Simulation summary

Formula & System & Method & Wiberg bond index (WBI) for In–N(ammonia) & Lowest In–O(H2O) WBI & Highest Wiberg bond index (WBI) between In and a coordinated water molecule \\
\hline
[In(NH$_{3}$)(H$_{2}$O)$_{5}$]3+ (solvent: water) & S = 0 state in an octahedral environment & ωB97M-V/SMD//B3LYP-D4 with no outer waters & 0.43 & 0.31 & 0.32 \\